Calculated properties

Q: What does HSE06 ΔSCF on r²SCAN+rVV10 geometries give for an N atom (in C7H12HfNO2; bonded to 2 C and Hf; accepting an H bond from O) of the adsorbed product of the step O-Hf(C5H5)(NMe2)2* + H2O2 → O-Hf(C5H5)(NMe2)(OOH)* + HNMe2 (earlier: HfCp(NMe2)3 binds at O-H and loses NMe2 as HNMe2) on hydroxylated α-cristobalite SiO2(101) (single silanols, 4.9 OH/nm²) (adsorbed at an areal density of 0.61/nm²) (remark: its lab check passed, but had no case like this; the product may have lower forms)?
A: The N 1s XPS binding energy referred to the vacuum level of the surface before adsorption and calibrated to a single measured peak is 403.27 eV.

Task: estimate the r²SCAN ΔSCF on r²SCAN+rVV10 geometries result for a surface N atom (bonded to 2 Si, and to Al of the adsorbate; 1.5 Å below the adsorbate-free surface's top heavy atom) beside the adsorbed product of the step N-AlMeCl* + NH3 → N-AlCl(NH2)* + CH4 (earlier: AlMe2Cl monomer binds at N-H and loses Me as CH4) on Si3N4(0001) (β phase, NH2: 6.0 nm⁻², NH: 6.0 nm⁻²) (adsorbed at an areal density of 0.67/nm²) (remark: its lab check passed, but had no case like this; the product may have lower forms).
Answer: N 1s XPS binding energy referred to the vacuum level of the surface before adsorption and calibrated to a single measured peak 399.93 eV, N 1s BE shift from the substrate signal -0.49 eV, initial-state part of BE(N 1s) − BE(substrate N 1s) -0.59 eV and final-state term of ΔEB(N 1s) relative to the substrate peak 0.10 eV

Task: estimate the HSE06 ΔSCF on r²SCAN+rVV10 geometries result for an N atom (in C6H18HfN3; bonded to 2 C and Hf; one of 2 alike) of the adsorbed product of the step O-H* + Hf(NMe2)4 → O-Hf(NMe2)3* + HNMe2 on hydroxylated monoclinic HfO2(001), with 7.6 bridging OH per nm² (coverage 0.95 per nm²) (remark: its lab check passed, but had no case like this; the product may have lower forms).
Answer: N 1s XPS binding energy referred to the vacuum level of the surface before adsorption and calibrated to a single measured peak 402.48 eV